compound  symmetry  theory  remark  result
C₁₄H₂₄Sn₂  C2/m  HSE06+D3  doubtful: two programs disagree under rVV10  lattice parameter a 14.60 angstrom
Au₂SnBi  P3m1  SevenNet-l3i5 (machine-learned potential)  -  lowest Γ-point phonon frequency excluding acoustic modes (imaginary reported as negative) 12.80 cm^-1